PBEsol run on SnO2 in C2 finished: theoretical density = 3.116 g cm⁻³, average nearest-neighbor distance = 1.942 Å, a = 8.683 Å, unit-cell edge length b = 14.10 Å, unit cell dimension c = 5.732 Å, β (conventional cell) = 113.7 degrees; vs lab value: SnO2 (tetragonal, P42/mnm): density = 7 g/cm³
PBE+U run on tetragonal V₃LuSr₂O₈ in P4mm finished: a = 3.912 Å, unit cell dimension c = 11.88 Å
vdW-DF-C09 run on hexagonal Sc₂MgSiO₆ in P6̄m2 finished: formation energy = -3.22 eV/atom
PBE run on IrO2 in P42/mnm finished: a = 4.540 Å, unit cell dimension c = 3.189 Å, theoretical density = 11.33 g cm⁻³, average nearest-neighbor distance = 1.981 Å, shortest O nearest-neighbour distance = 1.981 Å, longest O bond length in the first coordination shell = 2.014 Å; vs lab value: a = 4.49, c = 3.14 Å (rutile), density = 11.66 g/cm³ (tetragonal)
PET-OMat-S (machine-learned potential) run on C15 Co₂Hf, +3% uniaxial deformation along [001] finished: ΔE vs. the undeformed cell = 5.731 meV atom⁻¹, axial stress under uniaxial loading (tensile positive) = 4.461 GPa
HSE06 run on tetragonal ScLiBa₂O₄ in P4/mmm, +1% equibiaxial strain in (001), other strain components zero finished: theoretical smallest valence-to-conduction band gap at the same k-point = 3.160 eV
PBE run on orthorhombic VMnC₂ in Amm2 (remark: doubtful: it includes the strain energy of another functional's geometry) finished: formation energy = 0.21 eV/atom
PBEsol run on trigonal WSiC₂ in P3m1, +0.75% isotropic strain within the (0001) plane finished: theoretical VBM–CBM gap = 0.00 eV
optB88-vdW run on rhombohedral Zn₂Mg₅O₇ in R3̄m finished: harmonic mean of the directional hole effective masses = 1.136 mₑ
revTPSS run on tetragonal Mn₂Sb in P4/nmm, sheared by +4.5% between the [001] and [110] axes (remark: not the ground state) finished: DOS near E_F (about ±0.2 eV) = 0.818 states/eV per atom, spin polarisation of the electronic states near the Fermi level = -38.97 %, maximum local spin moment = 3.086 μB; vs lab value: unstrained Mn2Sb (P4/nmm): ordered moment = 2.1 μB (for Mn, site I, neutron diffraction)
r²SCAN run on Ta2MoC3 in C2/m, -1.5% uniaxial strain along [001] finished: V/N = 10.8 Å^3/atom
PBE run on rhombohedral AlTi in R3̄m finished: a = 2.884 Å, unit cell dimension c = 14.00 Å, theoretical density = 3.698 g cm⁻³, average nearest-neighbor distance = 2.867 Å, smallest separation between any aluminum atom and another atom = 2.867 Å; vs lab value: AlTi (L1_0, P4/mmm): density = 3.89 g/cm³